Computed values

According to r2SCAN, 15R-zinc sulfide (-0.8% biaxial strain in the (0001) plane) has a lowest optical phonon at the zone centre (negative if imaginary) of 49.25 cm⁻¹, a mean electronic relative permittivity of 5.399, a long-wavelength refractive index (mean over directions) of 2.324 and a birefringence (extraordinary less ordinary index) of 0.031. When unstrained ZnS (phase not stated) is measured, the electronic permittivity is 5.07 (square of refractive index, labelled sodium D line) and the refractive index is 2.3 (at 1000 nm). When unstrained ZnS (wurtzite, P63mc) is measured, the size of the birefringence is 0.004 (single crystal, at 1400 nm).